Fe₇Pt in Im3̄m / r2SCAN / colour CIELAB (L*): 80 / colour CIELAB (a*): -1 / colour CIELAB (b*): 4 / colour CIELAB (C*): 4
RhPt₆Ag in P4/mmm / r2SCAN / reflectance (450 nm): 69 % / reflectance (550 nm): 73 % / reflectance (633 nm): 75 % / reflectance (650 nm): 76 %
Pb₃Bi₂Te₂Se₄ in R3̄m / r2SCAN+rVV10 / mean electron mass: 0.16 electron masses
CaFeO2 in P-421m / r2SCAN+U / shear modulus: 48.0 GPa / Young's modulus: 126 GPa / Poisson ratio: 0.31 / density: 4.15 g/cm³ / hydrostatic bulk modulus: 98.2 GPa / universal anisotropy index: 2.1
Ir3PtGe4 in Pm / r2SCAN / interband ε2 (0.5 eV): 18 / interband ε2 (0.75 eV): 12 / interband ε2 (1 eV): 8.2 / interband ε2 (1.25 eV): 9.2 / interband ε2 (1.5 eV): 11 / interband ε2 (2 eV): 17
Y₆Co₂Zn in Immm / r2SCAN / shear modulus: 27.5 GPa / Young's modulus: 70.2 GPa / Poisson ratio: 0.28 / density: 5.32 g/cm³ / hydrostatic bulk modulus: 52.4 GPa / universal anisotropy index: 0.08
WPt2Zn in P4/mmm / r2SCAN / colour CIELAB (L*): 79 / colour CIELAB (a*): 3 / colour CIELAB (b*): 3 / colour CIELAB (C*): 4
Y₂CoZnC in P4/mmm / r2SCAN / interband ε2 (3 eV): 11 / interband ε2 (5 eV): 5.0
Ca₂MnF₆ in P4₂/mnm / r2SCAN+U / mean Bader charge (Ca): 1.69 e / mean Bader charge (Mn): 1.66 e / mean Bader charge (F): -0.84 e
Sr₂ZnMoN₄ in Pmmn / r2SCAN / energy of formation: -0.85 eV per atom
YCoGa in Pnma / r2SCAN / shear modulus: 48.1 GPa / Young's modulus: 120 GPa / Poisson ratio: 0.25 / density: 6.62 g/cm³ / hydrostatic bulk modulus: 79.2 GPa / universal anisotropy index: 0.30
Cs₂PdI₃Br in Amm2 / r2SCAN+rVV10 / computed band gap: 1.25 eV
CaCu₃Zn₂ in P6/mmm / r2SCAN / elastic constant (C11): 133 GPa / elastic constant (C12): 53.1 GPa / elastic constant (C13): 73.5 GPa / elastic constant (C33): 169 GPa / elastic constant (C44): 46.5 GPa
NbCo4Rh in F-43m / r2SCAN / shear modulus: 81.7 GPa / Young's modulus: 219 GPa / Poisson ratio: 0.34 / density: 9.64 g/cm³ / hydrostatic bulk modulus: 224 GPa / universal anisotropy index: 0.04
CsTlZnF₆ in Imma / HSE06 / computed least direct gap: 3.68 eV / computed band gap with spin-orbit coupling: 3.69 eV / computed least direct gap with spin-orbit coupling: 3.69 eV
Tb₂Cu(SO₄)₂(TeO₃)₂ in P1̄ / r2SCAN / elastic constant (C11): 129 GPa / elastic constant (C12): 26.0 GPa / elastic constant (C13): 42.6 GPa / elastic constant (C22): 109 GPa / elastic constant (C23): 40.8 GPa / elastic constant (C33): 89.3 GPa